Within PBEsol, Sn2GeSi [Pmm2] (+1.5% biaxial strain in the (100) plane, other dimensions held) is found to have a density of states within about 0.2 eV of the Fermi energy of 0.083 states/eV per atom, an E_strained − E_unstrained of 4.903 meV/atom and an average in-plane normal stress (+ tensile, − compressive) of 1.893 GPa. A 2D sheet of VMoSe4 (on the lattice of WMoSe4) was studied in PBE, where its net magnetization equals 0.1 μB/atom. Within PBEsol, Si2GeSn [P3m1] is found to have a density of states within about 0.2 eV of the Fermi energy of 0.098 states/eV per atom. Within GFN1-xTB (tight binding), ZrS2 [P21/c] (+1.5% uniaxial strain along [001]) (remark: doubtful) is found to have an electron effective mass of 3.54 m0.